First-principles data

Calculations on SrIrO3 (space group Cmcm) with HSE06 hybrid DFT yield a ΔH<sub>f</sub> of -1.66 eV/atom.